Gd3Pd6Al2 (space group Im-3m) | r2SCAN meta-GGA | B_0: 104 GPa
Ni5O4(AsO4)2 (space group C2/m), (130) surface plane | r2SCAN meta-GGA | specific surface energy: 1.22 J/m²
Cd2Sn2SbP3 (space group C2), (201) surface plane | r2SCAN+rVV10 | specific surface energy: 0.70 J/m²
Rh4Zn3Al (space group P4/mmm) | a learned potential, on slabs that it relaxed and DFT didn't | weighted surface energy ⟨γ⟩ from the Wulff construction (slabs optimised with an ML potential, not with DFT): 2.40 J/m² | fractional contribution of the dominant facet family to the Wulff surface area, using MLFF-relaxed rather than DFT-relaxed slabs: 41.9 % | Wulff shape flatness (MLIP-relaxed slabs, no DFT relaxation): 1.05 | Wulff shape elongation (MLIP-relaxed slabs, no DFT relaxation): 1 | Wulff shape sphericity (MLIP-relaxed slabs, no DFT relaxation): 0.96
HgP (space group R-3m) | rev-vdW-DF2 | V/N: 23.7 Å³/atom
Mg16Te15 (space group I-43m), treated as non-magnetic | r2SCAN+rVV10 | formation energy: -0.94 eV/atom
C4O2N10 (space group P21/c) | r2SCAN+rVV10 | shear modulus G: 4 GPa | Young's modulus (Y): 10 GPa
GeSeS (space group P21/c) | evGW0 from r2SCAN | evGW0 direct band gap: 3.84 eV